Simulation summary

* Ba6PtAg (P-31c): r2SCAN meta-GGA B0 13 GPa